Simulation summary

Crystal & System & Method & Remark & Result \\
\hline
SiO₂(101) (α-cristobalite, 4.9 single silanols/nm²) & reaction O-SiH(NMe2)2* + tBuOH → O-SiH(NMe2)(OtBu)* + HNMe2 (co-reactant's ligand exchange; following O-H* + SiH(NMe2)3 → O-SiH(NMe2)2* + HNMe2; the grafted Si is bonded to one O of the surface), 1.63 nm² cell & HSE06-D3(BJ)//r2SCAN+rVV10 with a ωB97M-V cluster correction & not checked against measurements & reactant adsorption energy (negative if bound) -0.88 eV; net energy change from isolated reactants to isolated products -0.43 eV; reaction energy from isolated reactants to adsorbed products (before desorption) -0.82 eV; energy required to desorb the gaseous product 0.39 eV \\
LaF3(0001) & ligand transfer F* + AlCl(CH3)2 → CH3* + AlFCl(CH3), which hands CH3 to a top La atom (originally bonded to 9 F; already with 1 CH3 in place of as many F), 1.33 nm² cell & HSE06-D3(BJ)//r2SCAN+rVV10 & not checked against measurements & adsorption energy before reaction (negative if bound) -1.94 eV; reaction energy from the separated reactants to the adsorbed products, before desorption -0.41 eV \\